| Formula | Space group | Case | Functional | Result |
|---|---|---|---|---|
| SnGe3Se4 | P-1 | - | rev-vdW-DF2 | ρ_calc 5.521 g/cm³; mean nearest-neighbor separation 2.618 Å; a-axis length 5.946 Å; length of lattice vector b 5.949 Å; c-axis lattice parameter 11.81 Å |
| monoclinic BiAgNI | Pm, no. 6 | P = 1.5 GPa | DFT (PBE) | atomic volume 24 Å3/atom |